We ran B3LYP-D4/C-PCM with no outer waters on [TiO(C6H4O2)(OH)2]2- in aqueous media (distorted square pyramidal, singlet, ligand bound by 2 phenolic O; ligand, in any protonation state: catecholate) and found that its shortest bond length from Ti to the ligand's phenolic O is 2.038 Å, its longest bond length from Ti to the ligand's phenolic O is 2.058 Å, its r(Ti-oxo) is 1.692 Å, its shortest Ti–OH bond length is 1.930 Å and its longest Ti–OH bond is 1.952 Å.